Simulation summary

The O atom (of those within 4 Å) whose 1s level changes most at an O vacancy holding one H (charge +1) in amorphous In-Ga-Zn oxide (In:Ga:Zn = 3:1:1) was studied in LAK ΔSCF on r²SCAN geometries (remark: not checked against measurements; a learned potential made the glass; some sites include a lasting rearrangement of the glass), where its 1σ of the O 1s CLS (N = 12 sites) equals 0.42 eV. The O atom (of those within 4 Å) whose 1s level changes most at an O vacancy (charge +2) in amorphous InGaZnO4 of low density (5.24 g/cm³) was studied in r²SCAN ΔSCF (remark: not checked against measurements; a learned potential made the glass; some sites aren't minima in HSE06; most sites include a lasting rearrangement of the glass), where its 1σ of the O 1s CLS (N = 32 sites) equals 0.56 eV.